DFT results

[Ge(H2O)4]²⁺(aq) + Cl⁻(aq) ⇌ [GeCl(H2O)2]⁺(aq) + 2 H2O by ωB97M-V/C-PCM//B3LYP-D4 with no outer waters (remark: the same calculation in ωB97M-V/SMD missed its lab check) => log stability constant (log₁₀ K) at 25 °C 14.2
gaseous GeH3(vinyl), name: vinylgermane by binary-encounter-Bethe (BEB) theory on Hartree-Fock orbitals with an ωB97M-V threshold (remark: not checked against measurements) => total ionization cross section at an incident electron energy of 12 eV 0.277 Å², total ionization cross section at an incident electron energy of 15 eV 1.45 Å², total ionization cross section at an incident electron energy of 20 eV 3.62 Å², total ionization cross section at an incident electron energy of 30 eV 6.72 Å², total ionization cross section at an incident electron energy of 50 eV 8.95 Å², total ionization cross section at an incident electron energy of 70 eV 9.24 Å²
isolated neutral Mg–Se atom pair, lowest-lying state found, unrestricted orbitals by scalar-relativistic r2SCAN => ⟨S^2⟩ at 0.5 Å separation 0.00, ⟨S^2⟩ at 0.6 Å separation 0.00, ⟨S^2⟩ at 0.7 Å separation 0.00, ⟨S^2⟩ at 0.8 Å separation 0.00, ⟨S^2⟩ at 0.9 Å separation 0.00, ⟨S^2⟩ at 1 Å separation 0.00
gaseous TaO(OH)2, name: dihydroxooxotantalum by r2SCAN-D4//ωB97X-D3(BJ) (remark: not checked against measurements) => vertical IP 8.32 eV, IE_ad 7.73 eV, vertical electron affinity (VEA) 0.85 eV, adiabatic electron affinity (AEA) 0.98 eV, VDE (anion) 1.08 eV
layered hexagonal ZnO doped with 33.3 cat% Mg, held flat, epitaxially strained to the (0001) plane of the wurtzite phase at -1% biaxial strain, single Zn32Mg16O48 SQS by PBEsol (remark: not checked against measurements) => ΔE vs. wurtzite film 253.3 meV per formula unit
unimolecular decomposition of CH2FI(g) to CHFI(g) and H(g) by B2GP-PLYP-D3(BJ)//ωB97X-D3(BJ) (remark: not checked against measurements) => ΔE_diss(0 K) 4.12 eV
the gas-phase ion-pair formation e⁻ + GaMe(iPr) → GaMe⁺ + iPr⁻ + e⁻ by PBE0-D3(BJ)//ωB97X-D3(BJ) (remark: not checked against measurements) => thermodynamic energy threshold E_thr at 0 K 9.15 eV
Rh self-diffusion along the Σ9 (221)[1-10] symmetric tilt grain boundary in fcc Rh by PBEsol (remark: the same calculation in r2SCAN missed its lab check) => vacancy formation energy of Rh 1.61 eV, Rh self-interstitial atom formation energy 2.18 eV
amorphous In-Ga-Zn oxide (In:Ga:Zn = 2:1:2), Zn atom (neighbours O at 1.89, 1.91 and 1.98 Å; nearest metal Ga at 2.88 Å; 1.9 Å from the defect) at an O vacancy (charge +1; the missing O was bonded to 1 In, 1 Ga and 1 Zn; nearest metals Ga at 1.7 Å, Zn at 1.9 Å, In at 2.1 Å, Zn at 3.3 Å and In at 3.4 Å) by LAK on r2SCAN geometries (remark: a learned potential made the glass; this form is never the stable one in HSE06) => site-projected s spin magnetisation (PAW sphere) 0.022 electrons, α minus β p-electron population in the atom's PAW sphere 0.040 electrons, d contribution to the atomic spin moment inside the PAW sphere 0.016 electrons
(0001) face of ruthenium with 25% of its hcp hollows filled by oxygen in a 2×2 superstructure, C atom (bonded to O and Ru, and to 3 Ru of the surface; one of 2 alike) of intact adsorbed RuCpEt(CO)2, coverage = 0.99/nm2 by r2SCAN on r2SCAN+rVV10 geometries (remark: at best metastable, as a reacted form is lower) => Bader effective charge of carbon in the ground state 0.52 e, Bader atomic charge q(C) in the core-hole final state, hole charge counted -0.18 e, Bader electrons gained by the adsorbate upon core-hole creation (overestimates the charge transfer) 1.08
an intermediate of the gas-phase ligand exchange NbI5 + AlCl3 → NbClI4 + AlCl2I, singlet, with both the old and the new bonds by r2SCAN-D4//ωB97X-D3(BJ) (remark: not checked against measurements) => enthalpy at 298 K with respect to the infinitely separated reactants -77.2 kJ mol⁻¹
a-InGaZnO4, Zn atom (bonded to 4 O; 2.42 Å from the defect) at interstitial H (charge +1; as a hydroxyl; nearest metals Zn at 2.4 Å, Zn at 2.5 Å, Zn at 2.6 Å, In at 2.7 Å and Zn at 2.9 Å) by r2SCAN (remark: such values missed their lab check; a learned potential made the glass; includes a lasting rearrangement of the glass) => zinc-67 quadrupolar coupling C_Q -18.4 MHz, EFG asymmetry parameter η 0.56
InP (F-43m) with Bi on 6.25% of the P sites (1.2×10²¹ cm⁻³), periodic array of neutral dopants, at the undoped r2SCAN+rVV10 lattice, no spin-orbit coupling by HSE06 on r2SCAN geometries (remark: not checked against measurements) => VBM shift upon doping, with host-core alignment 0.207 eV, spectral weight P_Km(k) of the valence band edge state 85 %, Bi contribution to the valence band maximum 14 %, CBM shift upon doping, with host-core alignment 0.026 eV, spectral weight retained by the conduction band edge 94 %, percentage contribution of bismuth to the conduction band minimum (CBM) 1.9 %
substitutional S on the Al site at the Al3Sc(111)/Ru(0001) coincidence interface, most stable site, one solute atom per 0.87 nm², matched at 3:13 surface cells, rotated by 16.1°, Ru strained by 2.7% and 2.7% by r2SCAN (remark: an idealized interface, with no sites tried inside the Ru; the two sides sheared, so it depends on the coverage) => solute-to-nearest-Ru distance for the S solute 2.51 Å, solute-to-nearest-Sc distance for the S solute 2.62 Å, solute-to-nearest-Al distance for the S solute 2.69 Å, Bader charge of solute S -1.49 e, Voronoi cell volume of the S solute 16.2 Å^3
Sr3In4Pb in Cmcm, r2SCAN structure, axes a < b < c by r2SCAN + Boltzmann transport with a constant relaxation time (remark: this method missed its lab check on Hall coefficients for a constant mean free path; the mean Hall coefficient's sign depends on the scattering that is assumed; so anisotropic that a polycrystal's value can lie far from the mean) => ordinary R_H at 295 K (H ∥ a, low-field limit, negative if electron-like) -22.4 ×10⁻¹⁰ m³/C, weak-field ordinary Hall coefficient at 295 K with the magnetic field along the b axis 30.2 ×10⁻¹⁰ m³/C, initial slope dρ_H/dB of the ordinary Hall resistivity at 295 K for B ∥ c (negative if electron-like) 69.4 ×10⁻¹⁰ m³/C, ordinary Hall coefficient R_0 in the weak-field limit at 295 K, averaged over directions (negative for electron-like carriers) 25.7 ×10⁻¹⁰ m³/C
biaxially strained H-passivated Si(001)-2×1 (ε = −1.5%), neutral Sb atom on Si's site, 2.29 nm² supercell by r2SCAN+rVV10 => change in the cell's outward dipole (with Sb in the second atomic layer, from the slab with Sb in the ninth atomic layer) 0.43 e Å, change in the cell's outward dipole (with Sb in the top atomic layer, without that site's H, from the slab with Sb in the ninth atomic layer) 0.04 e Å